## Sr2Au6SiAs (Pmmn)
DFT-r2SCAN results
quadrupole asymmetry parameter for silicon: 0.00

## tellurium tetrafluoride (P2_12_12_1)
r²SCAN+rVV10 results
phonon free energy at 298 K: 8 meV atom⁻¹

## TiFe12 (I4/mmm)
r²SCAN+SOC results
m_orb(Ti) for M ∥ c: -0.021 μ_B
local orbital moment on Ti for spin quantisation along the a axis: -0.026 μ_B

## Y2C2Se (C2/c)
DFT-r2SCAN results
visible light transmittance of a 10 nm film: 57 %

## Ba4Te3 (R-3m)
r²SCAN+rVV10 results
magnetization M: 0.00 μ_B/atom

## SrScAu2 (P4/mmm), 197Au nuclear gamma resonance (NGR) spectrum
DFT-r2SCAN results
quadrupole splitting (QS) at the Au site: -0.82 mm/s
gold electric field gradient (Vzz): -7.70 ×10²¹ V/m²
quadrupole asymmetry parameter for gold: 0.00

## RbFe(SeO3)(SeO4) (R-3m)
r²SCAN+SOC results
local orbital moment on Fe for spin quantisation along the a axis: 0.015 μ_B
orbital magnetic moment of iron with spins along [0.50 1 0.27]: 0.016 μ_B

## MnNi6Pt5 (Cmmm)
r²SCAN+SOC results
m_orb(Mn) for M ∥ b: 0.026 μ_B
m_orb(Mn) for M ∥ c: 0.039 μ_B

## RhPt2Cu (I4/mmm)
DFT-r2SCAN results
platinum electric field gradient (Vzz): 2.64 ×10²¹ V/m²
quadrupole asymmetry parameter for platinum: 0.00

## Ca3Th2PuP6 (C2/m)
r²SCAN+rVV10 results
calculated SOC-corrected band gap: 0.31 eV

## amorphous WO3, Cr on W's site, mean over sites
DFT-HSE06 results
remark: this method missed its lab check; a learned potential made the glass
E_vert(-2→-1) referenced to the valence band maximum: 1.37 eV
-2 → -1 charge transition level below the conduction band bottom, atoms fixed in the relaxed structure of charge state -2: 2.39 eV

## La3GaO6 (Cmc21), interstitial Ga, in the growth that favours it most
r²SCAN with HSE06 band edges results
defect formation energy ΔHD,q (q = +1, EF = EV): 0.16 eV

## FeTiAsO6 (P-31c)
r²SCAN+SOC results
m_orb(Fe) for M ∥ c: 0.015 μ_B
μ_orb of Fe (spins ∥ [1 −1 0]): 0.017 μ_B

## ordered CuGaSe1.5S0.5 (C2)
DFT-r2SCAN results
square root of the per-axis mean-square displacement (MSD) of Cu at 0 K: 0.053 Å
square root of the per-axis mean-square displacement (MSD) of Ga at 0 K: 0.043 Å
square root of the per-axis mean-square displacement (MSD) of Se at 0 K: 0.041 Å
square root of the per-axis mean-square displacement (MSD) of S at 0 K: 0.049 Å

## a-In0.4O0.6, Ni at an interstitial site (Ni_i), mean over sites
DFT-r2SCAN results
remark: the same calculation in HSE06 failed its lab check; a learned potential made the glass
(+4/+2) defect level above the top of the valence band: 0.08 eV

## calcite (calcium carbonate), at 300 K
DFT-r2SCAN results
cutoff frequency for 50% of the phonon heat transport: 92 cm-1
cutoff frequency for 90% of the phonon heat transport: 243 cm-1

## FeCoB (Fmmm)
r²SCAN+SOC results
anisotropy constant K: 0.62 MJ/m³
magnetocrystalline anisotropy (MCA): 0.051 meV per magnetic atom
magnetocrystalline anisotropy field μ₀H_A: 0.97 T
magnetic hardness parameter κ: 0.55
upper limit of the energy product: 519 kJ/m³

## Ba2Zr7O16 (R-3), Mn dopant on a Zr site (Mn_Zr), site 3a at 0 0 0
r²SCAN with HSE06 band edges results
(+3/+2) defect level above the top of the valence band: 0.69 eV

## Fe3Pt2 (Fdd2)
DFT-r2SCAN results
platinum electric field gradient (Vzz): -6.94 ×10²¹ V/m²
quadrupole asymmetry parameter for platinum: 0.39

## PrOs4B4 (P42/n)
DFT-r2SCAN results
osmium electric field gradient (Vzz): 17.6 ×10²¹ V/m²
quadrupole asymmetry parameter for osmium: 0.71
unsigned quadrupole coupling constant (QCC) of Os: 365 MHz
highest NQR transition frequency for Os: 197 MHz
quadrupole asymmetry parameter for boron: 0.46

## Ba8Pt3S (R-3m)
r²SCAN+rVV10 results
magnetization M: 0.02 μ_B/atom

## Ba6IrTe2I3 (C2/m)
r²SCAN+rVV10 results
calculated SOC-corrected band gap: 0.00 eV

## Y3Co2Zn4 (C2/m)
DFT-r2SCAN results
paramagnetic Curie temperature θp: -140 K
lowest magnon velocity: 86 km s⁻¹

## CrRu6Ga5 (Immm)
DFT-r2SCAN results
mean spins by Hirshfeld partitioning (Cr): 2.51 μB

## Rh2MnIn (P4/mmm)
r²SCAN+SOC results
m_orb(Rh) for M ∥ c: 0.000 μ_B
m_orb(Mn) for M ∥ c: 0.018 μ_B
local orbital moment on Rh for spin quantisation along the a axis: 0.006 μ_B
local orbital moment on Mn for spin quantisation along the a axis: 0.018 μ_B

## Sr2ZnZrS5 (Cmc21), holes
HSE06+SOC results
max. power factor/τ (T = 600 K): 15 ×10¹⁰ W/(m K² s)
max. power factor/τ (T = 900 K): 24 ×10¹⁰ W/(m K² s)

## Ca2Mg3Pt2 (C2/m)
DFT-r2SCAN results
platinum electric field gradient (Vzz): -11.6 ×10²¹ V/m²
quadrupole asymmetry parameter for platinum: 0.92

## arsenene on MgAl2Se4
r²SCAN+rVV10 results
dipole-induced potential step at the interface: 0.101 eV

## Sr3IrN3 (P6_3/m)
DFT-r2SCAN results
unsigned quadrupole coupling constant (QCC) of Ir: 76.2 MHz
highest NQR transition frequency for Ir: 38.1 MHz

## Ba8PdP2 (C2/m)
DFT-r2SCAN results
first-neighbor distance r(Ba–P): 3.13 Å
first-neighbor distance r(Ba–Pd): 3.20 Å

## MgMnAl9 (P6_3/mmc)
DFT-r2SCAN results
paramagnetic Curie temperature θp: 144 K

## P63/mmc GaSe(0001) on I4/mmm Bi2O2Se(101)
r²SCAN+rVV10 with HSE06 band edges results
ΔEc (GaSe relative to Bi2O2Se): 0.32 eV